Computed values

r2SCAN+rVV10 with HSE06 band edges gives Co_i in hexagonal boron nitride (chemical potentials referenced to the elemental phases) (remark: a lower state may be missing; not checked against measurements) a midgap formation energy of 2.88 eV and a ground-state defect charge for EF − EV = Eg/2 of 1 e.
HSE06 predicts that Rh_Sn in rutile stannic oxide [#136] (chemical potentials referenced to the elemental phases) (remark: a hybrid suits this metal reservoir poorly; not checked against measurements) has a midgap formation energy of 3.16 eV, a ground-state defect charge for EF − EV = Eg/2 of 0.00 e, a ΔEf(q = +1) with the Fermi energy at the VBM of 2.19 eV, a ΔEf(q = 0) with the Fermi energy at the VBM of 3.16 eV and a ΔEf(q = -1) with the Fermi energy at the VBM of 5.34 eV.